Simulation summary

r2SCAN gives a film of Zr0.9Al0.1O1.95 on AlGaAs2 (remark: a learned potential made the glass; this method failed its lab check) a density ρ of the insulating film of 5.057 g/cm³ and an insulator ε∞ of 4.309.
r2SCAN predicts that amorphous Lu0.8B0.2O1.5 on GaN (remark: a learned potential made the glass) has a density ρ of the insulating film of 8.402 g/cm³ and an insulator ε∞ of 3.469.
r2SCAN gives a film of Ga0.9Nb0.1O1.6 on GaN (remark: a learned potential made the glass) a density ρ of the insulating film of 4.768 g/cm³ and an insulator ε∞ of 3.404.
r2SCAN predicts that a film of Hf0.6Sc0.4O1.8 on InP (remark: a learned potential made the glass; this method failed its lab check) has a density ρ of the insulating film of 7.008 g/cm³ and an insulator ε∞ of 4.088.
r2SCAN predicts that a film of B2Hf2O7 on InP (remark: a learned potential made the glass; this method failed its lab check) has a density ρ of the insulating film of 5.603 g/cm³ and an insulator ε∞ of 3.046.
r2SCAN gives a film of Ga0.7Y0.3O1.5 on GaAs (remark: a learned potential made the glass; this method failed its lab check) a density ρ of the insulating film of 4.977 g/cm³ and an insulator ε∞ of 3.458.
r2SCAN predicts that a film of GeO2 on 4H-SiC (remark: a learned potential made the glass) has a density ρ of the insulating film of 3.559 g/cm³ and an insulator ε∞ of 2.553.
r2SCAN predicts that amorphous Y2O3 on GaP (remark: a learned potential made the glass; this method failed its lab check) has a density ρ of the insulating film of 4.997 g/cm³ and an insulator ε∞ of 3.810.
r2SCAN predicts that a film of Y0.7Ta0.3O1.8 on 4H-SiC (remark: a learned potential made the glass) has a density ρ of the insulating film of 6.032 g/cm³ and an insulator ε∞ of 3.874.
r2SCAN predicts that amorphous Y0.8Al0.2O1.5 on SiGe (remark: a learned potential made the glass; this method failed its lab check) has a density ρ of the insulating film of 4.629 g/cm³ and an insulator ε∞ of 3.567.
r2SCAN gives a film of Lu2O3 on InSb (remark: a learned potential made the glass; this method failed its lab check) a density ρ of the insulating film of 9.266 g/cm³ and an insulator ε∞ of 3.665.
r2SCAN gives a film of La0.8Ta0.2O1.7 on InGaAs2 (remark: a learned potential made the glass; this method failed its lab check) a density ρ of the insulating film of 6.634 g/cm³ and an insulator ε∞ of 4.224.